Simulation summary

Calculations on triclinic Al13Ge2P12As3 [P1] (distant pair) with CHGNet 0.3.0+D3(BJ) (machine-learned potential) yield a pair interaction energy E_int (negative values indicate attraction) of -0.023 eV.
Calculations on orthorhombic AlSn7Te8 [Fmm2] (closely spaced dopants) with LDA (remark: doubtful) yield a pair interaction energy E_int (negative values indicate attraction) of 0.210 eV.